Computed values

GeSi3 (#160), +2.4% axial strain in the [0001] direction by Tersoff (force field) => strain energy E_s 6.036 meV per atom, σ (uniaxial, tension positive) 3.881 GPa
Zn3CdS3Se (#156), (0001) biaxial strain, ε = +4.5% by Stillinger-Weber (force field) => strain energy E_s 38.62 meV per atom, average in-plane normal stress (+ tensile, − compressive) 6.160 GPa
MoW2Nb (#44), strained +3.6% in shear between [001] and [100] by PET-OMAD-S (machine-learned potential) => strain energy E_s 5.547 meV per atom, shearing stress (τ) 3.113 GPa
Ga3ScO6 (#8), (001) biaxial strain, ε = +2.4% by DFT (PBEsol) => strain energy E_s 6.972 meV per atom, average in-plane normal stress (+ tensile, − compressive) 4.321 GPa
GaBP2 (#160), (0001) biaxial strain, ε = +0.8% by PET-OMat-S (machine-learned potential) => strain energy E_s 1.350 meV per atom, average in-plane normal stress (+ tensile, − compressive) 1.682 GPa
SnGeSeTe (#6), +0.8% axial strain in the [010] direction by rev-vdW-DF2 => strain energy E_s 0.225 meV per atom, σ (uniaxial, tension positive) 0.342 GPa
AlScB2N4 (#6), uniaxial strain ∥ [001]: -3%, transverse dimensions constant by SevenNet-0 (machine-learned potential) => strain energy E_s 10.38 meV per atom, σ (uniaxial, tension positive) -13.12 GPa
Ge2N2O (#36), (001) biaxial strain, ε = +2% by PET-OMAD-S (machine-learned potential) => strain energy E_s 6.148 meV per atom, average in-plane normal stress (+ tensile, − compressive) 4.071 GPa
Ga2In2PSb3 (#38), (001) biaxial strain, ε = +1.6% by DFT (PBEsol) => strain energy E_s 3.166 meV per atom, average in-plane normal stress (+ tensile, − compressive) 1.068 GPa
zincblende CdTe (#216), (110) biaxial strain, ε = -0.5% by DFT (PBEsol) => strain energy E_s 0.466 meV per atom, average in-plane normal stress (+ tensile, − compressive) -0.328 GPa
HfSiO4 (#187), (10-10) biaxial strain, ε = -1% by DFT (PBEsol) => strain energy E_s 1.584 meV per atom, average in-plane normal stress (+ tensile, − compressive) -1.086 GPa
TaW2Mo3C6 (P3m1), +0.75% biaxial strain in the (0001) plane by PET-MAD-S 1.6 (machine-learned potential) => strain energy E_s 2.491 meV per atom, average in-plane normal stress (+ tensile, − compressive) 4.960 GPa
YSc2InN4 (I-4m2), +1.5% biaxial strain in the (001) plane, other dimensions held by r2SCAN+D3(BJ) => strain energy E_s 7.627 meV per atom, average in-plane normal stress (+ tensile, − compressive) 6.284 GPa
ZnCdSeTe (#156), (10-10) biaxial strain, ε = -1.5% by PET-OMat-S (machine-learned potential) => strain energy E_s 3.136 meV per atom, average in-plane normal stress (+ tensile, − compressive) -1.138 GPa
2H-WSe2 (P63/mmc), -0.8% biaxial strain in the (0001) plane by DFT-LDA => strain energy E_s 2.156 meV per atom, average in-plane normal stress (+ tensile, − compressive) -2.044 GPa
Nb2CN (#123), strained +1.5% in shear between [110] and [001] by SevenNet-l3i5 (machine-learned potential) => strain energy E_s 0.582 meV per atom, shearing stress (τ) 1.107 GPa
GaInScN3 (#44), (001) biaxial strain, ε = -2.4% by DFT (PBEsol) => strain energy E_s 8.597 meV per atom, average in-plane normal stress (+ tensile, − compressive) -4.308 GPa
CdPbSeTe (#160), (10-10) biaxial strain, ε = +1.2% by DFT (PBE) => strain energy E_s 1.634 meV per atom, average in-plane normal stress (+ tensile, − compressive) 0.814 GPa
W2Se3S, nanosheet, ε_biax = +0.5% in plane by Stillinger-Weber (force field) => strain energy E_s 0.726 meV per atom, mean normal membrane stress (tension positive) 0.752 N/m
Al2InSb3 (#156), uniaxial strain ∥ [1-100]: +1.5%, transverse dimensions constant by DFT (PBE) => strain energy E_s 1.829 meV per atom, σ (uniaxial, tension positive) 1.203 GPa
TiPb9O11 (#75), (001) biaxial strain, ε = -2.25% by PBE+D3(BJ) (remark: doubtful) => strain energy E_s 5.454 meV per atom
Sn2SSe (#166), (11-20) biaxial strain, ε = -1.5% by DFT (PBE) => strain energy E_s 4.044 meV per atom, average in-plane normal stress (+ tensile, − compressive) -1.496 GPa
AlInSb2 (#115), (001) biaxial strain, ε = +1% by PET-OMat-S (machine-learned potential) => strain energy E_s 1.246 meV per atom, average in-plane normal stress (+ tensile, − compressive) 0.597 GPa
CoNiCu2 (Pmm2), +1.5% uniaxial strain along [001], other dimensions held by EAM (force field) => strain energy E_s 1.831 meV per atom, σ (uniaxial, tension positive) 3.278 GPa
Fe2Co3Ni3 (P4mm), +3% biaxial strain in the (001) plane by MACE-MPA-0 (machine-learned potential) => strain energy E_s 10.34 meV per atom, average in-plane normal stress (+ tensile, − compressive) 4.591 GPa
NiPtFe6 (#123), (001) biaxial strain, ε = +1% by EAM (force field) (remark: doubtful: it relaxed to a cell whose proportions differ from the given one's by over 8%) => strain energy E_s 1.405 meV per atom, average in-plane normal stress (+ tensile, − compressive) 1.967 GPa
Ti2ZrPb3O9 (#99), ε_biax = +3% in the (001) plane, all other strains zero by SevenNet-l3i5 (machine-learned potential) (remark: doubtful: it relaxed to a cell whose proportions differ from the given one's by over 8%) => strain energy E_s 18.85 meV per atom, average in-plane normal stress (+ tensile, − compressive) 6.445 GPa
RuNiAl2 (P4/mmm), +2% biaxial strain in the (001) plane by PET-OMat-S (machine-learned potential) => strain energy E_s 9.675 meV per atom, average in-plane normal stress (+ tensile, − compressive) 5.972 GPa
GeSb2Te4 (R-3m), +0.5% biaxial strain in the (10-10) plane by PET-OMAD-S (machine-learned potential) => strain energy E_s 0.173 meV per atom, average in-plane normal stress (+ tensile, − compressive) 0.207 GPa
MgSiO3 (R3c), -2.4% uniaxial strain along [1-100] by DFT (PBEsol) => strain energy E_s 6.291 meV per atom, σ (uniaxial, tension positive) -10.03 GPa
anatase TiO2 (I41/amd), +0.8% biaxial strain in the (100) plane by Buckingham (force field) => strain energy E_s 1.732 meV per atom, average in-plane normal stress (+ tensile, − compressive) 2.995 GPa
Zr3HfSe8 (#164), ε_biax = +1.5% in the (0001) plane, all other strains zero by DFT-LDA => strain energy E_s 4.977 meV per atom, average in-plane normal stress (+ tensile, − compressive) 2.151 GPa